{"formula": "amorphous In2O3", "case": "random atom, defect-free", "xc": "r2SCAN ΔSCF", "remark": "not checked against measurements; a learned potential made the glass", "core-level O 1s binding-energy shift (relative to its element's mean in the defect-free film, highest of 32 sites) [eV]": 0.77, "scatter (1σ) of the core-level O 1s binding-energy shift (over 32 sites) [eV]": 0.33, "core-level O 1s binding-energy shift (relative to its element's mean in the defect-free film, mean over the 13 sites where it's bonded to 3 In) [eV]": -0.26, "core-level O 1s binding-energy shift (relative to its element's mean in the defect-free film, mean over the 19 sites where it's bonded to 4 In) [eV]": 0.21}
{"formula": "normal spinel magnesium aluminum oxide", "case": "As at the Al position", "xc": "r2SCAN", "unpaired electrons (charge +2)": 0.0, "unpaired electrons (charge 0)": 0.0, "unpaired electrons (charge -2)": 0.0, "unpaired electrons (charge -3)": 1, "unpaired electrons (charge -4)": 0.0, "local moment on the As atom (charge -3, in its PAW sphere) [μB]": 0.33}
{"formula": "Be–Lu pair (neutral atoms, isolated)", "case": "ΔE = E_pair − ΣE_atom, lowest electronic state identified", "xc": "scalar-relativistic LDA", "remark": "not checked against measurements", "interaction energy (1.6 Å apart) [eV]": 3.627, "interaction energy (1.8 Å apart) [eV]": 1.467, "interaction energy (2 Å apart) [eV]": 0.067, "interaction energy (2.2 Å apart) [eV]": -0.557, "interaction energy (2.4 Å apart) [eV]": -0.890}
{"formula": "gaseous CoMe(CO)2", "case": "name: dicarbonyl(methyl)cobalt", "xc": "r2SCAN-D4//ωB97X-D3(BJ)", "remark": "the singlet is spin-contaminated, so the true gap may differ much", "electronic energy of the singlet relative to the triplet [eV]": 0.21}
{"formula": "Si(110) surface with all other surface sites capped by H", "case": "reaction SiH2Cl2(g) → SiHCl2* + H* (dissociative adsorption) at two bonded surface atoms (bare Ge and bare Ge), lateral cell area of 1.25 nm²", "xc": "transition-state theory on HSE06-D3(BJ)//r2SCAN+rVV10 with a CCSD(T) cluster correction", "remark": "r2SCAN+rVV10 missed its lab check on barriers", "log10 of the rate of crossing the barrier in s⁻¹ (from the gas at 1 Torr, per free site, 400 °C)": -2.0, "log10 of the rate of crossing the barrier in s⁻¹ (from the gas at 1 Torr, per free site, 600 °C)": -1.2, "log10 of the rate of crossing the barrier in s⁻¹ (from the gas at 1 Torr, per free site, 800 °C)": -0.7, "log10 of the rate of crossing the barrier in s⁻¹ (from the gas at 1 Torr, per free site, 1000 °C)": -0.3, "log10 of the rate constant of crossing the barrier in s⁻¹ (from the adsorbed state, 400 °C)": 5.9, "log10 of the rate constant of crossing the barrier in s⁻¹ (from the adsorbed state, 600 °C)": 7.2}
{"formula": "interstitially incorporated La in amorphous Si3N4", "case": "charge state q = 0, lowest-energy site per supercell, averaged over supercells", "xc": "r2SCAN", "remark": "this method missed its lab check; a learned potential made the glass; the guest binds to a flaw of the glass in some cells; charge or spin leaves the guest in some cells", "distance from La to its nearest atom [Å]": 2.44}
{"formula": "dissociative electron ionisation of an isolated GaClBr2 molecule giving neutral GaClBr, Br⁺ and 2 outgoing electrons", "xc": "PBE0-D3(BJ)//ωB97X-D3(BJ)", "remark": "not checked against measurements", "thermochemical threshold energy at 0 K [eV]": 15.23}
{"formula": "monoclinic HfO2", "sg": "P21/c", "case": "Si on Hf's site, charge +1, spin 1/2, about C1 symmetry, nucleus: Hf with 7 O at 2.03 to 2.27 Å, 2.15 Å from the atom with the most spin", "xc": "r2SCAN on HSE06 geometries", "remark": "the isotropic part lacks core polarization", "isotropic ¹⁷⁷Hf hyperfine coupling a [MHz]": -8.63, "axial ¹⁷⁷Hf hyperfine coupling b (A∥ = a + 2b) [MHz]": 0.69}
{"formula": "Ti(CH3NCH2)(N(CH3)2)2Cp adsorbed on Al-terminated Al3Ti(110)", "xc": "RPBE//rev-vdW-DF2", "remark": "the same calculation in rev-vdW-DF2 missed its lab check", "formation energy (against Ti(s), CH4(g), NH3(g) and H2(g)) [eV]": 13.43}
{"formula": "gas-phase dissociation SnEt2Cl2 → SnEt2Cl + Cl", "xc": "r2SCAN-D4//ωB97X-D3(BJ)", "remark": "not checked against measurements", "bond dissociation energy at 0 K [eV]": 4.00}
{"formula": "amorphous oxide with a metal composition of In:Ga:Zn = 2:1:1", "case": "O atom (bonded to 1 In, 2 Ga and 1 Zn; 3.55 Å from the defect) at interstitial H (charge -1; as a hydroxyl; nearest metals In at 2.5 Å, Zn at 2.6 Å, Ga at 2.6 Å, In at 2.6 Å and In at 3.0 Å)", "xc": "r2SCAN", "remark": "such values missed their lab check; a learned potential made the glass; it may ionize in a larger cell; metals trap two of the electrons, and in HSE06 such forms are almost never as stable as charge +1; includes a lasting rearrangement of the glass", "quadrupole coupling C_Q of ¹⁷O [MHz]": 3.29, "field-gradient asymmetry η": 0.76}
{"formula": "Si-H scission by F⁻(aq) (SiGe model cluster: SiH(GeH3)F-H)", "case": "associative attack at 1 molar etchant, with 3 more water molecules included explicitly", "xc": "LC-ωPBE-D3(BJ)/SMD//B3LYP-D4", "remark": "this method missed its lab check; no saddle was found, so a constrained structure stands in for it; in ωB97M-V/SMD it lies below a neighboring minimum, so is no barrier from that side", "Gibbs energy of the first transition state relative to the separated reactants (Si-F forms, 25 °C) [kJ/mol]": 31.4}
{"formula": "gas-phase ion-pair formation e⁻ + Mg(OH)(OMe) → Mg(OMe)⁺ + OH⁻ + e⁻", "xc": "B2GP-PLYP-D3(BJ)//ωB97X-D3(BJ)", "remark": "not checked against measurements", "thermochemical threshold energy at 0 K [eV]": 10.25}
{"formula": "sinoite (disilicon dinitride oxide)", "case": "Zn at the Si position, charge -1, spin 1/2, about C1 symmetry, nucleus: Si with 1 O at 1.62 Å and 3 N at 1.71 to 1.73 Å, 1.73 Å from the atom with the most spin, the lower in isotropic coupling's size of 2 such", "xc": "DD-PBE0 on HSE06 geometries", "net spin on the atom (in its Voronoi cell) [electrons]": 0.005}
{"formula": "a 5-atom Rh cluster on bare θ-TaN(0001), ending in Ta", "case": "lowest form found, unreacted with the surface", "xc": "r2SCAN+rVV10", "remark": "this method missed its lab check; a larger cell may hold a lower, longer shape; the program warned about an electronic state; the slab's magnetism may be an artefact", "binding energy per atom against isolated adatoms (positive if bound) [eV]": -0.03, "energy to detach one atom as an isolated adatom [eV]": 0.00, "energy per atom relative to the bulk metal [eV]": -0.93, "binding energy per atom against free atoms (positive if bound) [eV]": 6.72, "energy to split into adsorbed clusters of 3 and 2 atoms [eV]": 0.07}
{"formula": "α-quartz SiO2", "sg": "P3221", "case": "interstitial C, net spin 0 μB at charge 0 and 1 μB at charge -1", "xc": "r2SCAN", "remark": "one vibration describes it poorly; such barriers missed their lab check, and real ones can be far lower", "classical capture barrier from the configuration-coordinate curves (electron capture at charge 0) [eV]": 0.02, "Marcus capture barrier (electron capture at charge 0) [eV]": 0.00, "classical capture barrier from the configuration-coordinate curves (hole capture at charge -1) [eV]": 2.47, "Marcus capture barrier (hole capture at charge -1) [eV]": 1.08}